{"formula": "InGa4PN3Sb", "sg": "Cm, #8", "xc": "PET-OMat-S (machine-learned potential)", "remark": "doubtful: the cell and its end members may not have kept one structure", "mixing energy relative to InGa4P4Sb and InGa4N4Sb in the Imm2 structure [meV atom⁻¹]": 91.18}